{"formula": "short-circuited SrIrO₃/KNbO₃/SrIrO₃ (001) capacitor with a tetragonal P4mm film and IrO₂-terminated electrodes", "case": "t_FE = 17 cation layers, KO-terminated, cubic perovskite SrIrO₃ strained to the FE lattice, sharp interfaces, single domain", "xc": "PBEsol on r2SCAN+rVV10 geometries", "remark": "not checked against measurements; sensitive to spin; a band edge may be pinned at the Fermi level", "normal component of the electric field within the film (negative if directed against the polarisation) [MV/cm]": -2.6}
{"formula": "hydroxylated MgO(111), with 13.1 bridging OH per nm²", "case": "intact adsorbed AlMe2Cl, coverage 1.09 per nm²", "xc": "r2SCAN on r2SCAN+rVV10 geometries", "adsorbate-induced vacuum level shift relative to the adsorbate-free surface [eV]": 2.21}
{"formula": "Co(acac)3/Si₂Cl₆/H₂ thermal ALD process for CoSi on CoSi(100) with mixed Co/Si termination", "case": "doses: 10 Pa for 2 s then 100 Pa for 10 s then 100 Pa for 10 s, with 5 s purges, acac: acetylacetonate", "xc": "a mean-field microkinetic model on optB88-vdW//rev-vdW-DF2 (worse than guessing on published processes)", "remark": "this model missed its lab check; the model has no sink for the precursor's carbon, so any that stays limits growth; some by-products' volatility is assumed; self-limited growth, off the film's composition, with solid C favoured; the amount may depend on the film's assumed reach", "net Co growth per cycle at 300 °C [atoms/nm²]": 0.21, "net Si growth per cycle at 300 °C [atoms/nm²]": 0.14}
{"formula": "V + Tl system (two neutral atoms in free space)", "case": "energies in the center-of-mass system, collision at zero impact parameter, lowest state found", "xc": "scalar-relativistic ωB97M-V", "remark": "not checked against measurements; lacks spin-orbit coupling, which matters here", "apsis of the collision at 1 eV [Å]": 2.147, "apsis of the collision at 3 eV [Å]": 1.978, "apsis of the collision at 10 eV [Å]": 1.726, "apsis of the collision at 30 eV [Å]": 1.453, "apsis of the collision at 100 eV [Å]": 1.145}
{"formula": "attack by water, facilitated by aqueous H₂PO₄⁻, that cleaves the Si–N linkage of a Si(NH₂)₂F-NHSiH₃ cluster representing silicon nitride", "case": "3 extra explicit H2O, [etchant] = 1 M, associative pathway", "xc": "ωB97M-V/C-PCM//B3LYP-D4", "remark": "this method missed its lab check", "Gibbs free energy change from the separated reactants to the fourth intermediate (an adduct) at 25 °C [kJ mol⁻¹]": -16.6, "Gibbs energy of the fifth transition state relative to the separated reactants (Si-O forms, 25 °C) [kJ/mol]": 3.6, "relative Gibbs energy of intermediate 5 (adduct, 25 °C, separated reactants = 0) [kJ mol⁻¹]": -3.6, "relative Gibbs energy of adduct IM6 at 25 °C (separated reactants = 0) [kJ mol⁻¹]": -37.6, "Gibbs energy of the seventh transition state relative to the separated reactants (H transfer, 25 °C) [kJ/mol]": -16.9, "relative Gibbs energy of adduct IM7 at 25 °C (separated reactants = 0) [kJ mol⁻¹]": -25.3}
{"formula": "Ni(CO)4 adsorbed on hydroxylated α-Al2O3(0001), with 15.3 bridging OH per nm²", "case": "coverage 0.73 per nm², intact", "xc": "RPBE-D3//r2SCAN+rVV10", "remark": "not checked against measurements", "electronic adsorption energy ΔE_ads, exothermic negative [eV]": -0.53}
{"formula": "monoclinic HfO2", "sg": "P21/c", "case": "Ta on Hf's site, net spin 0 μB at charge +1 and 1 μB at charge 0", "xc": "DD-r2SCAN + one-dimensional multiphonon theory with HSE06 coupling", "remark": "near or past the s-wave limit, so it only shows fast capture; such values missed their lab check badly, and real capture can be far faster", "direct multiphonon-emission cross section for conduction-band electron capture at 300 K, q = +1 [cm²]": 1e-14}
{"formula": "WO₃ (tungsten(VI) oxide)", "sg": "P2₁/c, monoclinic", "case": "Cl-for-O substitution, 4e Wyckoff site, 2 W neighbours, mean distance 1.97 Å", "xc": "r2SCAN with HSE06 band edges + a hydrogenic model with r2SCAN's band mass", "remark": "the host's gap is unsure; this method missed its lab check", "(+1/0) level relative to the valence band maximum [eV]": 3.09, "(+1/0) level's depth below the conduction band minimum [eV]": 0.01}
{"formula": "amorphous indium gallium zinc oxide with an atomic ratio of In:Ga:Zn = 1:3:2", "case": "Zn atom (bonded to 5 O; 2.40 Å from the defect) at interstitial H (charge +1; as a hydroxyl; nearest metals Zn at 2.4 Å, In at 2.5 Å, In at 2.8 Å, Ga at 2.9 Å and Zn at 2.9 Å)", "xc": "r²SCAN", "remark": "such values missed their lab check; a learned potential made the glass", "electric quadrupole interaction constant C_Q(⁶⁷Zn) [MHz]": -23.2, "asymmetry parameter η of the electric field gradient tensor": 0.51}
{"formula": "hexagonal gallium(III) nitride", "case": "Li–Li complex (Liᵢ–Li_Ga), charge -1, Cs symmetry, local vibrational mode: the highest of 9 found about its light atoms", "xc": "HSE06 at r2SCAN's lattice", "remark": "further local modes may be missing", "harmonic frequency [1/cm]": 804}
{"formula": "amorphous indium gallium zinc oxide with an atomic ratio of In:Ga:Zn = 5:1:6", "case": "O atom (bonded to 1 Ga and 3 Zn; 3.06 Å from the defect) at interstitial H (charge -1; as H on metal; nearest metals Ga at 1.6 Å, Ga at 2.4 Å, Zn at 2.4 Å, Zn at 2.9 Å and In at 3.2 Å)", "xc": "HSE06 on r2SCAN geometries", "remark": "such values missed their lab check; a learned potential made the glass; usually not the lowest form at this charge", "¹⁷O C_Q [MHz]": -2.42}
{"formula": "gas-phase dissociative electron attachment e⁻ + Me2SO → CH3S(O)CH2 + H⁻", "case": "parent molecule: dimethyl sulfoxide", "xc": "r2SCAN-D4//ωB97X-D3(BJ)", "remark": "not checked against measurements", "0 K thermochemical limit for the reaction [eV]": 3.40}